{"compound": "Sc6Au4AlIn", "space_group": "I4/mmm", "method": "PET-OMat-S (machine-learned potential)", "C44 [GPa]": 49.96, "Poisson's ratio (Voigt–Reuss–Hill average)": 0.335, "longitudinal acoustic velocity (polycrystalline average) [km s⁻¹]": 4.002, "transverse wave speed c_T in a polycrystalline solid [km s⁻¹]": 1.994, "Debye temperature (elastic) [K]": 244.4}
{"compound": "Ga₂SbTe₄", "space_group": "I4/m, No. 87", "method": "PET-OMAD-S (machine-learned potential)", "C44 [GPa]": 15.71, "Poisson's ratio (Voigt–Reuss–Hill average)": 0.180, "longitudinal acoustic velocity (polycrystalline average) [km s⁻¹]": 2.656, "transverse wave speed c_T in a polycrystalline solid [km s⁻¹]": 1.660, "Debye temperature (elastic) [K]": 175.5}
{"compound": "HfInTiZn", "space_group": "P4mm, No. 99", "method": "PET-OMat-S (machine-learned potential)", "C44 [GPa]": 70.12, "Poisson's ratio (Voigt–Reuss–Hill average)": 0.311, "longitudinal acoustic velocity (polycrystalline average) [km s⁻¹]": 4.135, "transverse wave speed c_T in a polycrystalline solid [km s⁻¹]": 2.164, "Debye temperature (elastic) [K]": 271.6}
{"compound": "CsMg4P2As", "space_group": "P4/mmm", "method": "PET-MAD-S 1.6 (machine-learned potential)", "C44 [GPa]": 10.77, "Poisson's ratio (Voigt–Reuss–Hill average)": 0.221, "longitudinal acoustic velocity (polycrystalline average) [km s⁻¹]": 4.468, "transverse wave speed c_T in a polycrystalline solid [km s⁻¹]": 2.674, "Debye temperature (elastic) [K]": 297.6}
{"compound": "Cd₂Pb₄SnTe₇", "space_group": "R3m, No. 160", "method": "MACE-MPA-0 (machine-learned potential)", "C44 [GPa]": 17.38, "Poisson's ratio (Voigt–Reuss–Hill average)": 0.336, "longitudinal acoustic velocity (polycrystalline average) [km s⁻¹]": 2.826, "transverse wave speed c_T in a polycrystalline solid [km s⁻¹]": 1.405, "Debye temperature (elastic) [K]": 146.4}
{"compound": "AcZn2VN4", "space_group": "I-42m", "method": "MACE-MPA-0+D3(BJ) (machine-learned potential)", "C44 [GPa]": 57.95, "Poisson's ratio (Voigt–Reuss–Hill average)": 0.326, "longitudinal acoustic velocity (polycrystalline average) [km s⁻¹]": 5.377, "transverse wave speed c_T in a polycrystalline solid [km s⁻¹]": 2.732, "Debye temperature (elastic) [K]": 388.5}
{"compound": "Ag₂BaPtSi", "space_group": "I4mm, No. 107", "method": "PET-OMAD-S (machine-learned potential)", "C44 [GPa]": 38.51, "Poisson's ratio (Voigt–Reuss–Hill average)": 0.337, "longitudinal acoustic velocity (polycrystalline average) [km s⁻¹]": 3.637, "transverse wave speed c_T in a polycrystalline solid [km s⁻¹]": 1.802, "Debye temperature (elastic) [K]": 217.6}
{"compound": "SrLa2AlC", "space_group": "P4/mmm", "method": "MACE-MPA-0 (machine-learned potential)", "C44 [GPa]": 30.38, "Poisson's ratio (Voigt–Reuss–Hill average)": 0.250, "longitudinal acoustic velocity (polycrystalline average) [km s⁻¹]": 4.323, "transverse wave speed c_T in a polycrystalline solid [km s⁻¹]": 2.497, "Debye temperature (elastic) [K]": 272.3}
{"compound": "O₈TiW₂", "space_group": "P3̄m1, No. 164", "method": "PET-OMat-S+D3(BJ) (machine-learned potential)", "remark": "doubtful: the cell is unstable against strain in DFT", "C44 [GPa]": 6.10, "Poisson's ratio (Voigt–Reuss–Hill average)": 0.395}
{"compound": "BaInSnZn", "space_group": "R3m, No. 160", "method": "PET-OMat-S (machine-learned potential)", "C44 [GPa]": 22.49, "Poisson's ratio (Voigt–Reuss–Hill average)": 0.283, "longitudinal acoustic velocity (polycrystalline average) [km s⁻¹]": 3.002, "transverse wave speed c_T in a polycrystalline solid [km s⁻¹]": 1.653, "Debye temperature (elastic) [K]": 174.5}
{"compound": "Ag₂BePbS₄", "space_group": "I4̄, No. 82", "method": "PET-OMAD-S (machine-learned potential)", "C44 [GPa]": 21.68, "Poisson's ratio (Voigt–Reuss–Hill average)": 0.374, "longitudinal acoustic velocity (polycrystalline average) [km s⁻¹]": 3.939, "transverse wave speed c_T in a polycrystalline solid [km s⁻¹]": 1.766, "Debye temperature (elastic) [K]": 214.2}
{"compound": "Al₃CuPt₂", "space_group": "P3̄m1, No. 164", "method": "PET-OMat-S (machine-learned potential)", "C44 [GPa]": 32.09, "Poisson's ratio (Voigt–Reuss–Hill average)": 0.392, "longitudinal acoustic velocity (polycrystalline average) [km s⁻¹]": 4.365, "transverse wave speed c_T in a polycrystalline solid [km s⁻¹]": 1.841, "Debye temperature (elastic) [K]": 255.2}
{"compound": "ordered Hf₀.₅Zr₀.₅B₂", "space_group": "P6/mmm, No. 191", "method": "PET-OMAD-S (machine-learned potential)", "C44 [GPa]": 222.1, "Poisson's ratio (Voigt–Reuss–Hill average)": 0.146, "longitudinal acoustic velocity (polycrystalline average) [km s⁻¹]": 7.543, "transverse wave speed c_T in a polycrystalline solid [km s⁻¹]": 4.857, "Debye temperature (elastic) [K]": 738.9}
{"compound": "Hg₃Mg₃S₄Se₂", "space_group": "P3m1, No. 156", "method": "PBEsol", "C44 [GPa]": 13.56, "Poisson's ratio (Voigt–Reuss–Hill average)": 0.374, "longitudinal acoustic velocity (polycrystalline average) [km s⁻¹]": 3.746, "transverse wave speed c_T in a polycrystalline solid [km s⁻¹]": 1.682, "Debye temperature (elastic) [K]": 193.0}
{"compound": "AgF₆SnTl", "space_group": "P312, No. 149", "method": "PBEsol", "C44 [GPa]": 9.59, "Poisson's ratio (Voigt–Reuss–Hill average)": 0.382, "longitudinal acoustic velocity (polycrystalline average) [km s⁻¹]": 2.490, "transverse wave speed c_T in a polycrystalline solid [km s⁻¹]": 1.089, "Debye temperature (elastic) [K]": 136.7}
{"compound": "CNbRuZr", "space_group": "P6̄m2, No. 187", "method": "PET-MAD-S 1.6 (machine-learned potential)", "C44 [GPa]": 35.61, "Poisson's ratio (Voigt–Reuss–Hill average)": 0.344, "longitudinal acoustic velocity (polycrystalline average) [km s⁻¹]": 6.046, "transverse wave speed c_T in a polycrystalline solid [km s⁻¹]": 2.946, "Debye temperature (elastic) [K]": 402.4}
{"compound": "HfIr₂Si₂", "space_group": "I4/mmm, No. 139", "method": "PET-OMat-S (machine-learned potential)", "C44 [GPa]": 64.56, "Poisson's ratio (Voigt–Reuss–Hill average)": 0.325, "longitudinal acoustic velocity (polycrystalline average) [km s⁻¹]": 4.905, "transverse wave speed c_T in a polycrystalline solid [km s⁻¹]": 2.495, "Debye temperature (elastic) [K]": 332.9}
{"compound": "HgSe₃TeZn₃", "space_group": "P3m1, No. 156", "method": "PBEsol", "C44 [GPa]": 17.00, "Poisson's ratio (Voigt–Reuss–Hill average)": 0.334, "longitudinal acoustic velocity (polycrystalline average) [km s⁻¹]": 3.625, "transverse wave speed c_T in a polycrystalline solid [km s⁻¹]": 1.809, "Debye temperature (elastic) [K]": 206.2}
{"compound": "NbMoCu6", "space_group": "P4/mmm", "method": "MACE-MPA-0 (machine-learned potential)", "C44 [GPa]": 91.23, "Poisson's ratio (Voigt–Reuss–Hill average)": 0.395, "longitudinal acoustic velocity (polycrystalline average) [km s⁻¹]": 5.144, "transverse wave speed c_T in a polycrystalline solid [km s⁻¹]": 2.147, "Debye temperature (elastic) [K]": 305.2}
{"compound": "RbBaSrO6I", "space_group": "R3", "method": "MACE-MPA-0 (machine-learned potential)", "C44 [GPa]": 15.54, "Poisson's ratio (Voigt–Reuss–Hill average)": 0.310, "longitudinal acoustic velocity (polycrystalline average) [km s⁻¹]": 3.932, "transverse wave speed c_T in a polycrystalline solid [km s⁻¹]": 2.062, "Debye temperature (elastic) [K]": 256.8}
{"compound": "Cd₆MgSe₅Te₂", "space_group": "R3m, No. 160", "method": "MACE-MPA-0 (machine-learned potential)", "C44 [GPa]": 11.16, "Poisson's ratio (Voigt–Reuss–Hill average)": 0.345, "longitudinal acoustic velocity (polycrystalline average) [km s⁻¹]": 3.307, "transverse wave speed c_T in a polycrystalline solid [km s⁻¹]": 1.608, "Debye temperature (elastic) [K]": 169.8}
{"compound": "BMo₂Si", "space_group": "P6₃/mmc, No. 194", "method": "PET-OMat-S (machine-learned potential)", "C44 [GPa]": 194.5, "Poisson's ratio (Voigt–Reuss–Hill average)": 0.252, "longitudinal acoustic velocity (polycrystalline average) [km s⁻¹]": 7.373, "transverse wave speed c_T in a polycrystalline solid [km s⁻¹]": 4.246, "Debye temperature (elastic) [K]": 594.6}
{"compound": "Ti4SbN2S", "space_group": "P-6m2", "method": "MACE-MPA-0 (machine-learned potential)", "C44 [GPa]": 97.63, "Poisson's ratio (Voigt–Reuss–Hill average)": 0.274, "longitudinal acoustic velocity (polycrystalline average) [km s⁻¹]": 7.182, "transverse wave speed c_T in a polycrystalline solid [km s⁻¹]": 4.008, "Debye temperature (elastic) [K]": 561.3}
{"compound": "Al₄HfTa₂", "space_group": "I4/mmm, No. 139", "method": "HSE06", "C44 [GPa]": 93.92, "Poisson's ratio (Voigt–Reuss–Hill average)": 0.223, "longitudinal acoustic velocity (polycrystalline average) [km s⁻¹]": 5.616, "transverse wave speed c_T in a polycrystalline solid [km s⁻¹]": 3.353, "Debye temperature (elastic) [K]": 427.4}
{"compound": "Mg2GeS4", "space_group": "I-42m", "method": "MACE-MPA-0 (machine-learned potential)", "C44 [GPa]": 22.14, "Poisson's ratio (Voigt–Reuss–Hill average)": 0.333, "longitudinal acoustic velocity (polycrystalline average) [km s⁻¹]": 4.695, "transverse wave speed c_T in a polycrystalline solid [km s⁻¹]": 2.348, "Debye temperature (elastic) [K]": 269.8}
{"compound": "GeHfPd", "space_group": "P6̄m2, No. 187", "method": "PET-OMat-S (machine-learned potential)", "C44 [GPa]": 60.65, "Poisson's ratio (Voigt–Reuss–Hill average)": 0.295, "longitudinal acoustic velocity (polycrystalline average) [km s⁻¹]": 4.461, "transverse wave speed c_T in a polycrystalline solid [km s⁻¹]": 2.405, "Debye temperature (elastic) [K]": 310.0}
{"compound": "CsNaS", "space_group": "P6̄m2, No. 187", "method": "PET-OMAD-S (machine-learned potential)", "C44 [GPa]": 7.88, "Poisson's ratio (Voigt–Reuss–Hill average)": 0.293, "longitudinal acoustic velocity (polycrystalline average) [km s⁻¹]": 3.232, "transverse wave speed c_T in a polycrystalline solid [km s⁻¹]": 1.750, "Debye temperature (elastic) [K]": 184.6}
{"compound": "BaInPdSn", "space_group": "R3m, No. 160", "method": "PET-OMat-S (machine-learned potential)", "C44 [GPa]": 20.46, "Poisson's ratio (Voigt–Reuss–Hill average)": 0.318, "longitudinal acoustic velocity (polycrystalline average) [km s⁻¹]": 3.194, "transverse wave speed c_T in a polycrystalline solid [km s⁻¹]": 1.651, "Debye temperature (elastic) [K]": 176.8}
{"compound": "V2NbMoC3", "space_group": "R3m", "method": "SevenNet-l3i5 (machine-learned potential)", "C44 [GPa]": 56.00, "Poisson's ratio (Voigt–Reuss–Hill average)": 0.360, "longitudinal acoustic velocity (polycrystalline average) [km s⁻¹]": 6.609, "transverse wave speed c_T in a polycrystalline solid [km s⁻¹]": 3.091, "Debye temperature (elastic) [K]": 464.8}
{"compound": "AlMg₂NaS₄", "space_group": "I4̄2m, No. 121", "method": "PET-OMat-S (machine-learned potential)", "C44 [GPa]": 27.28, "Poisson's ratio (Voigt–Reuss–Hill average)": 0.345, "longitudinal acoustic velocity (polycrystalline average) [km s⁻¹]": 5.880, "transverse wave speed c_T in a polycrystalline solid [km s⁻¹]": 2.861, "Debye temperature (elastic) [K]": 335.5}
{"compound": "ZrPtIn5", "space_group": "P4/mmm", "method": "PET-MAD-S 1.6 (machine-learned potential)", "C44 [GPa]": 20.78, "Poisson's ratio (Voigt–Reuss–Hill average)": 0.368, "longitudinal acoustic velocity (polycrystalline average) [km s⁻¹]": 3.421, "transverse wave speed c_T in a polycrystalline solid [km s⁻¹]": 1.561, "Debye temperature (elastic) [K]": 186.2}
{"compound": "GeORu₂", "space_group": "R3m, No. 160", "method": "MACE-MPA-0 (machine-learned potential)", "remark": "doubtful: the cell is unstable against strain in DFT", "C44 [GPa]": 15.22, "Poisson's ratio (Voigt–Reuss–Hill average)": 0.417, "longitudinal acoustic velocity (polycrystalline average) [km s⁻¹]": 5.129, "transverse wave speed c_T in a polycrystalline solid [km s⁻¹]": 1.937, "Debye temperature (elastic) [K]": 285.0}